Crystal & System & Functional & Remark & Result \\
\hline
(2×1) Si(100) with one fluorine atom chemisorbed on each atom of the surface dimers & etch step (*Si)2(*SiF)SiF + HF(g) → (*Si)(*SiF)SiF2 + *SiH (HF breaking the Si-Si back bond; biaxially strained by -2%), 1.14 nm² slab model & transition-state theory on rev-vdW-DF2//r²SCAN+rVV10 & r2SCAN+rVV10 missed its lab check on barriers & log10 of the elementary-step rate per free surface site in s⁻¹ from the gas at p = 1 Torr and T = 25 °C -15.9; log10 of the elementary-step rate per free surface site in s⁻¹ from the gas at p = 1 Torr and T = 250 °C -7.9; log10 of the elementary-step rate per free surface site in s⁻¹ from the gas at p = 1 Torr and T = 600 °C -3.5; log10 of the forward rate constant (s⁻¹) at 25 °C, starting from the adsorbed reactant -11.3; log10 of the forward rate constant (s⁻¹) at 250 °C, starting from the adsorbed reactant -1.2; log10 of the forward rate constant (s⁻¹) at 600 °C, starting from the adsorbed reactant 4.2 \\
F-terminated α-quartz SiO$_2$(0001) (9.7 F/nm²) & etch step (*O)SiF3 + FNO(g) → *ONO + SiF4(g) (FNO breaking the last Si-O back bond; once the site has reacted with 1 HF), 1.44 nm² slab model & transition-state theory on HSE06-D3(BJ)//r²SCAN+rVV10 with a CCSD(T) cluster correction & r2SCAN+rVV10 missed its lab check on barriers; a lower path may exist & log10 of the elementary-step rate per free surface site in s⁻¹ from the gas at p = 1 Torr and T = 25 °C -16.8; log10 of the elementary-step rate per free surface site in s⁻¹ from the gas at p = 1 Torr and T = 250 °C -9.6; log10 of the elementary-step rate per free surface site in s⁻¹ from the gas at p = 1 Torr and T = 600 °C -5.6; log10 of the forward rate constant (s⁻¹) at 25 °C, starting from the adsorbed reactant -8.1 \\